Calculated properties

- B20 NiSi in P213, (001) surface, 8.9 Å film: DFT-PBEsol E<sub>surf</sub> 1.09 J/m²
- PbSiSn2 in Cm: PET-OMat-S (machine-learned potential) B<sub>0</sub> 38 GPa
- monoclinic Cd<sub>5</sub>Se<sub>3</sub>Te<sub>3</sub>Zn in Cm, neutral Se-on-Te antisite (next to 3 Cd and 1 Zn), 36-atom cell, from the pure elements: SevenNet-0 (machine-learned potential) formation enthalpy -0.32 eV
- (010) orthorhombic Co<sub>2</sub>Si surface in Pnma, 7.4 Å film: SevenNet-0 (machine-learned potential) E<sub>surf</sub> 1.92 J/m²
- 1T-SnSe2 in P-3m1, sheet, 4 layers: HSE03 calculated E<sub>g</sub> 1.02 eV; vs experiment: bulk SnSe2 (trigonal, P-3m1): band gap 0.97 eV (indirect)
- orthorhombic O<sub>4</sub>ScTa in Pnc2, Hf-on-Sc substitution, 1 in 4: DFT-PBEsol (remark: doubtful) substitution energy E<sub>sub</sub> 1.25 eV
- rhombohedral CHf<sub>2</sub>N<sub>3</sub>Zr<sub>2</sub> in R-3m, neutral missing Zr atom, 32-atom cell: SCAN electronic DOS in a window of about ±0.4 eV centered on the Fermi energy 0.230 states/eV per atom
- (110) fluorite-type CoSi<sub>2</sub> surface, 9.4 Å film: DFT-PBE electronic DOS in a window of about ±0.2 eV centered on the Fermi energy 0.553 states/eV per atom